Task: estimate the GGA-PBEsol result for FeHf2Ga2 in P4/mbm.
Answer: ΔHf -0.38 eV atom⁻¹